Calculated properties

Task: estimate the PET-OMat-S (machine-learned potential) result for ordered Ta₂Ge₀.₅Si₀.₅ [P4/mcc].
Answer: mean atomic volume 16.6 Å^3/atom

Q: What does DFT-PBEsol give for Mn₃Pt₂Ni₅ intermetallic [Pmmm]?
A: The isotropic aggregate V_P is 4.891 km/s, the S-wave velocity of the polycrystalline material is 2.522 km/s and the θ_D from the mean sound velocity is 366.5 K.

Task: estimate the DFT-HSE06 result for Cl substituting for Te in a sheet of Si2Te (1 in 8) (remark: doubtful: the k-mesh, or the interpolation on it, may be too coarse).
Answer: WF 3.99 eV

Q: What does DFT-r2SCAN give for a neutral Ti vacancy (site 3 of 3) in LiTi3O6 [R3] (40-atom cell)?
A: The mean radial shift ⟨Δr⟩ of the defect's first neighbours (negative if inward) is 0.170 Å and the greatest distance moved by any host atom is 0.396 Å.

Q: What does r2SCAN+SOC give for Ca substituting for La (Ca_{La}) in LaSSbZn [R3̄m] (1-in-8 replacement) (remark: doubtful: it includes the strain energy of another functional's geometry)?
A: The substitution energy is 1.35 eV.

Q: What does mTASK give for the (101̄0) surface plane of potassium barium antimonide KBaSb [P6₃/mmc] (10.3 Å thick film)?
A: The calculated direct band gap is 1.909 eV.

Q: What does DFT-r2SCAN give for a neutral In vacancy in CuInSn2 [P4/mmm] (32-atom cell, from the pure elements)?
A: The E_form is 0.05 eV.

Task: estimate the DFT-r2SCAN result for Zr₄CoAg intermetallic [P4/mmm].
Answer: density of states N(E) averaged over approximately E_F ± 0.2 eV 0.533 states/eV per atom, electron spin polarization in an energy window around E_F -6.13 % and largest single-site spin moment (m_max) 1.390 μB